Computed values

Crystal & Symmetry & Case & Functional & Remark & ΔBE(Se 3d) vs. defect-free bulk [eV] \\
\hline
2H-tungsten diselenide & P6$_{3}$/mmc, no. 194 & complex of interstitial H and substitutional N on the Se site, 2H polytype, at the measured lattice, charge 0, atom: Se with 3 W at 2.52 to 2.54 Å, 3.2 Å from the defect & HSE06 ΔSCF on r2SCAN geometries & such values missed their lab check, which had only other elements & -0.04 \\